At the hybrid DFT (HSE06) level, the (001) surface of V2Mo5 [C2/m] (6.8 Å film) (remark: doubtful: it includes the strain energy of another functional's geometry) shows a surface energy of 3.61 J/m².
At the EAM (force field) level, Fe$_6$Pt$_5$Ni [No. 71] shows a bulk modulus of 194 GPa.
At the DFT (LDA) level, the (1 1 0) surface of RhAu$_2$Zn$_3$ [No. 123] (thickness t = 8.6 Å) (remark: doubtful: it includes the strain energy of another functional's geometry) shows a surface energy of 1.84 J/m².
According to PET-OMat-S (machine-learned potential), a Cd dopant on a Cu site in LaYAgCu [No. 99] (site fraction 1/8) has a substitution energy of -0.21 eV.
According to hybrid DFT (HSE06), a neutral vacant H site (site 1 of 2) in BaH$_4$O$_2$Br$_2$ [No. 15] (supercell size: 36 atoms) has a mean outward shift of the defect site's first shell of neighbours of 0.757 Å and a largest shift of a host atom of 0.779 Å.
According to hybrid DFT (HSE06), a neutral N interstitial in Sc4In3AlN8 [Pm] (32-atom cell, from the pure elements) (remark: doubtful: it includes the strain energy of another functional's geometry) has a defect formation energy of 3.62 eV.
According to DFT (r2SCAN), Ca$_2$ScAl$_2$Se$_6$ [No. 5] has an energy of formation of -1.54 eV per atom.
According to PET-OMat-S (machine-learned potential), a Ba dopant on a Sr site (next to 4 Ag and 3 Ga) in Sr$_2$AgGa [No. 38] (site fraction 1/12) has a substitution energy of 0.14 eV.
According to LAK, orthorhombic Pb₂SSeSnTe [Cmcm, #63] (remark: doubtful: it includes the strain energy of another functional's geometry) has an energy of formation of -0.46 eV per atom.
At the DFT (LDA) level, the (110) surface of HfZr2Ag [P4/mmm] (6.7 Å film) shows a work function of 3.43 eV.
According to PBEsol+DMFT, a Ga dopant on an Al site (site 1 of 2) in MgFeRh$_4$Al$_2$ [No. 123] (site fraction 1/8) has a largest lasting moment of a d shell in the paramagnet of 2.985 μB and a largest instantaneous moment of a d shell of 3.117 μB.
According to hybrid DFT (HSE06), Ba$_2$Hf$_2$ZrO$_8$ [No. 12] has a calculated band gap of 5.66 eV.
At the DFT (r2SCAN) level, Li substituting for Al in AlB2 [P6/mmm] (1 in 24) shows a density of states within about 0.4 eV of the Fermi level of 0.106 states/eV per atom.
According to rVV10, CuV2F12 [P-1] has a net moment of 0.07 μB per atom.
According to PET-MAD-S 1.6 (machine-learned potential), the (0 0 1) surface of Sc$_3$Au$_2$Ga$_4$ [No. 12] (thickness t = 14.6 Å) has a surface energy of 1.26 J/m².
According to DFT (PBEsol), a (0001) film of MnAu3 (about 9 Å thick, with Pd for the outermost Au) has a mean distance to the nearest neighbour of 2.708 Å, a height between the outermost atoms of 6.781 Å and a distance from a replaced site to the nearest atom of the rest of the film of 2.652 Å.
At the r²SCAN+rVV10 level, Ba$_2$ZnO$_3$ [No. 15] shows an energy of formation of -2.52 eV per atom.
According to vdW-DF3-opt1, a (010) film of Ca2PtP (about 9 Å thick (on the ordered crystal's own axes), with Sr for the outermost Ca) has a work function of 2.87 eV.
At the DFT (r2SCAN) level, an In dopant on a Si site (site 6 of 8) in GeSi$_{11}$ [No. 42] (site fraction 1/33) (remark: doubtful: the cell may not be fully relaxed) shows a calculated widest gap near the Fermi level of 0.319 eV.
At the BEEF-vdW level, the (0 1 0) surface of La$_2$WN$_4$ [No. 70] (thickness t = 13.3 Å) (remark: doubtful: it includes the strain energy of another functional's geometry) shows a surface energy of 1.30 J/m².
At the r²SCAN+D3(BJ) level, TiRh5 [Cmmm] shows a density of states within about 0.2 eV of the Fermi level of 1.005 states/eV per atom.
At the r²SCAN+D3(BJ) level, a neutral vacant S site (site 1 of 6) in Cd$_4$Hg$_3$S$_6$Se [No. 160] (supercell size: 42 atoms) shows a calculated widest gap near the Fermi level of 0.317 eV and a calculated gap between filled and empty levels of 0.317 eV.
According to SevenNet-l3i5 (machine-learned potential), a neutral Mn-on-Si antisite defect in CrMnCoSi [No. 216] (32-site supercell, all Δμ = 0 relative to the elemental phases) has a defect formation energy of 1.64 eV.
According to DFT (PBEsol), CuGaTe2 [Fdd2] has a mean electron mass of 0.04 electron masses.
At the PET-MAD-S 1.6+D3(BJ) (machine-learned potential) level, SnGeTe$_3$S [No. 1] shows a volume of 32.5 Å³ per atom.
According to DFT (r2SCAN), the (1 1 0) surface of Cs$_2$MnBr$_6$ [No. 225] (thickness t = 11.2 Å) has an electron affinity of 5.87 eV.
At the DFT (r2SCAN) level, the (0 1 0) surface of LaZnAl [No. 62] (thickness t = 9.3 Å) shows a surface energy of 1.15 J/m².
According to hybrid DFT (HSE06), the (0 1 0) surface of MgHgZnTe$_3$ [No. 8] (thickness t = 4.5 Å) has an ionization potential of 5.93 eV.
According to DFT (r2SCAN), La$_2$ZnPtO$_6$ [No. 14] has a hole mass (harmonic mean over directions) of 1.876 m_e.
According to r²SCAN+SOC, the (0001) surface of Rh$_2$Al$_3$ [No. 164] (thickness t = 10.2 Å) has a work function of 4.56 eV.
At the DFT (r2SCAN) level, Al substituting for Ge in ZnGeAs2 [P-4m2] (1 in 8) shows a substitution energy of -0.70 eV.
At the hybrid DFT (HSE06) level, La$_6$AlCrO$_2$ [No. 225] (remark: doubtful: it includes the strain energy of another functional's geometry) shows an energy of mixing from La3AlO and La3CrO in the Pm-3m structure of 11.14 meV/atom.